A surface Hf atom (bonded to 6 O, and to Se of the adsorbate; 3.3 Å below the adsorbate-free surface's top heavy atom) beside intact adsorbed H2Se on a-HfO2 functionalized with OH at 6.7 groups/nm² (coverage 0.84 per nm²) was studied in PBEsol ΔSCF on r2SCAN+rVV10 geometries (remark: its lab check passed, but had no case like this; one small patch, and a learned potential made the glass; its calibration, in a metal, may not carry over; less sure for a transition metal in a compound), where its Hf 4f7/2 core-level binding energy (CLBE, from the surface's pre-adsorption vacuum level, aligned to one measured peak) equals 20.39 eV.